Calculated properties

Q: What does CHGNet 0.3.0 (machine-learned potential) give for GaIn₃As₄ [P3̄m1] (remark: without LO-TO splitting)?
A: The highest Γ-point phonon frequency is 125 cm-1.

Q: What does DFT (LDA) give for Na2BiInSe4 [P2/m]?
A: The volume per atom is 24.4 A^3/atom.

Q: What does r²SCAN+SOC give for Mn₃Co [Pm3̄m] (on the lattice of Mn3Ir)?
A: The mean density of states in a window of roughly ±0.2 eV centred on E_F is 0.523 states/eV per atom, the largest on-site spin moment is 3.872 Bohr magnetons and the maximum absolute site-resolved orbital moment m_orb is 0.069 Bohr magnetons.

Q: What does DFT-PBEsol give for chalcopyrite-type CuPN₂ (-2.4% biaxial strain in the (110) plane)?
A: The strain energy is 15.33 meV per atom and the average in-plane stress (tensile positive) is -11.00 GPa.

Task: estimate the MACE-MPA-0 (machine-learned potential) result for In₄S₅Te [C2/m].
Answer: E_f -0.39 eV/atom

Q: What does PET-OMat-S (machine-learned potential) give for ZnIn₄P₄S [R3m]?
A: The compression modulus is 58 GPa.

Task: estimate the DFT-PBEsol result for TiPt₄Al [Cmmm] (+2% biaxial strain in the (001) plane).
Answer: lowest Γ-point phonon frequency excluding acoustic modes (imaginary reported as negative) 54.98 cm-1

Q: What does DFT-r2SCAN give for BaAu₂Sn₂ [P2₁/m]?
A: The lowest Γ-point phonon frequency excluding acoustic modes (imaginary reported as negative) is 25.08 cm-1.

Q: What does vdW-DF3-opt1 give for Ca2AuGa [Fm-3m]?
A: The volume per atom is 23.1 A^3/atom.

Task: estimate the DFT-r2SCAN result for LaYP2 [P4/mmm].
Answer: mean density of states in a window of roughly ±0.2 eV centred on E_F 0.053 states/eV per atom

Q: What does GAM give for ZnSbS [Pmn2₁]?
A: The volume per atom is 28.2 A^3/atom.

Q: What does HSEsol give for Li₂AgAs [P6₃/mmc] (remark: without LO-TO splitting)?
A: The highest Γ-point phonon frequency is 446 cm-1.

Task: estimate the DFT-r2SCAN result for Cs2HfCl4Br2 [I4/mmm].
Answer: E_f -2.25 eV/atom

Task: estimate the MS0 result for SnPd₂Cu [Fm3̄m].
Answer: E_f -0.45 eV/atom

Q: What does vdW-DF-cx give for L12 Ni₃Sn (+3% biaxial strain in the (001) plane)?
A: The lowest Γ-point phonon frequency excluding acoustic modes (imaginary reported as negative) is 123.7 cm-1.

Q: What does revTPSS give for InAl₄AsPSb₃ [Cm] (remark: doubtful: it includes the strain energy of another functional's geometry)?
A: The E_f is -0.20 eV/atom.

Q: What does MACE-MPA-0 (machine-learned potential) give for tetragonal double perovskite Sr₂GaSbO₆?
A: The volume per atom is 12.7 A^3/atom.

Task: estimate the r²SCAN+D3(BJ) result for ScBrI₂ [P2₁/m] (remark: without LO-TO splitting).
Answer: highest Γ-point phonon frequency 255 cm-1

Task: estimate the DFT-r2SCAN result for Zn₅Se₂S₂Te [Imm2].
Answer: volume per atom 22.5 A^3/atom

Q: What does DFT (LDA) give for NbCo₅ [Cmmm] (on the lattice of NbIr5)?
A: The net spin moment is 1.00 μB/atom.

Q: What does DFT-PBEsol give for NbMo₃C₂N₂ [P3̄m1] (remark: without LO-TO splitting)?
A: The highest Γ-point phonon frequency is 711 cm-1.

Task: estimate the PBEsol+D3(BJ) result for Mg₆SnO₈ [Fm3̄m].
Answer: volume per atom 10.1 A^3/atom

Q: What does DFT-PBEsol give for TaNb₂Ru₆Pt₃ [C2/m]?
A: The compression modulus is 304 GPa.

Q: What does PET-OMAD-S (machine-learned potential) give for InGeTe₂ [R3̄m] (-1.5% biaxial strain in the (0001) plane)?
A: The volume per atom is 26.9 A^3/atom.

Task: estimate the DFT-PBEsol result for HgCd₃Te₄ [I4̄2m].
Answer: volume per atom 34.3 A^3/atom

Task: estimate the DFT-r2SCAN result for NaYSeTe [R3m].
Answer: average κ_L at 300 K 2.674 W/(m·K), basal-plane (⊥ c) lattice thermal conductivity at T = 300 K 3.376 W/(m·K), c-axis lattice thermal conductivity at 300 K 1.270 W/(m·K) and directionally averaged lattice thermal conductivity at 300 K without isotope scattering 2.713 W/(m·K)

Q: What does PET-OMat-S+D3(BJ) (machine-learned potential) give for Hg4TeSe3 [Pm]?
A: The G_H is 7.19 GPa, the Young's modulus (Voigt–Reuss–Hill average) is 19.47 GPa, the ω_max(Γ) of the simulation cell is 177.7 cm-1, the ΔH_mix relative to HgSe (Pnma) and HgTe (Pnma) is 5.541 meV per atom and the Poisson's ratio (Voigt–Reuss–Hill average) is 0.353.

Q: What does DFT-PBEsol give for CaZn₂SSe₂ [I4̄m2] (remark: doubtful: the cell is unstable against strain in DFT)?
A: The elastic constant C11 is 88.63 GPa, the elastic constant C12 is 25.40 GPa, the elastic constant C13 is 48.50 GPa, the elastic constant C33 is 84.11 GPa and the elastic constant C44 is -29.33 GPa.

Task: estimate the DFT (LDA) result for BaSiF6 [Fm-3m].
Answer: average electron effective mass 0.62 mₑ

Q: What does optB88-vdW give for AgGeSeS₂ [C2/m] (+1.5% biaxial strain in the (001) plane)?
A: The calculated VBM–CBM gap is 0.00 eV.

Task: estimate the HISS result for Ge2STe3 [Cm] (+1.6% biaxial strain in the (001) plane) (remark: doubtful: a label or description may not fit the structure that was computed).
Answer: calculated min. direct gap 1.185 eV

Task: estimate the PET-OMat-S (machine-learned potential) result for YGaH₆ [R3̄m] (remark: without LO-TO splitting).
Answer: highest Γ-point phonon frequency 1537 cm-1